DFT results

m-HfO2, V_O–Nb_Hf, O site, CN = 3 (Hf), d_avg = 2.08 Å, M = 0 μB (q = +3), 1 μB (q = +2) by DD-r2SCAN (remark: the pair isn't bound at some charges; such barriers missed their lab check, and real ones can be far lower) -> Marcus-theory energy barrier to electron capture, initial charge +3 0.87 eV
β-Ga2O3 (C2/m), W on Ga's site, on the Ga site with 6 O neighbours at a mean 2.00 Å, net spin 0 μB at charge +3 and 1 μB at charge +2 by DFT-r2SCAN (remark: such barriers missed their lab check, and real ones can be far lower) -> Marcus-theory energy barrier to electron capture, initial charge +3 0.14 eV
zincblende SiGe, V_Si–B_Ge, alloy with ordered site occupancy, spin-only moment 0 μ_B at charge state +1, 1 μ_B at charge state 0 by DFT-HSE06 (remark: the carrier changes its orbital on the way; such barriers missed their lab check, and real ones can be far lower) -> Marcus-theory energy barrier to electron capture, initial charge +1 1.32 eV, classical hole capture barrier at charge 0 from the configuration coordinate diagram 0.00 eV, Marcus barrier for hole capture in charge state 0 0.00 eV
Si, H_i–Se_Si, M_tot = 0 μ_B at q = +1, M_tot = 1 μ_B at q = 0 by HISS (remark: depends on the cell's size; such barriers missed their lab check, and real ones can be far lower) -> Marcus-theory energy barrier to electron capture, initial charge +1 0.00 eV